Calculated properties

- gaseous TiPhCl3, name: trichloro(phenyl)titanium: ωB97X-D3(BJ) central atom–ligand distance d(Ti–C) 2.006 angstrom, central atom–ligand distance d(Ti–Cl) 2.175 angstrom, C–Ti–Cl interatomic angle 106 deg, Cl-Ti-Cl bond angle (min.) 112 deg, widest angle at titanium between two Ti–Cl bonds 113 deg
- gaseous TiMeF, name: fluoro(methyl)titanium: ωB97X-D3(BJ) distance between Ti and C 2.111 angstrom, distance between Ti and F 1.808 angstrom, C–Ti–F interatomic angle 128 deg
- gaseous TiMe3: PBE0-D3(BJ) central-atom-to-ligand Ti-C distance 2.082 angstrom, q(Ti) of the central atom, IAO 1.25 e, Q_Bader of the central Ti 1.65 e
- gaseous Ti(iPr)(OMe)3: PBE0-D3(BJ) central-atom-to-ligand Ti-C distance 2.085 angstrom, central-atom-to-ligand Ti-O distance 1.784 angstrom, q(Ti) of the central atom, IAO 1.43 e, Q_Bader of the central Ti 2.18 e